* monoclinic hafnium dioxide [P21/c, #14], N_i-Si_Hf complex, charge 0, spin 1/2, about C1 symmetry: PBEsol on HSE06 geometries (remark: this charge is never the stable one) total net spin on hafnium atoms 0.04 electrons, total net spin on nitrogen atoms 0.64 electrons, total net spin on oxygen atoms 0.32 electrons, total net spin on silicon atoms 0.00 electrons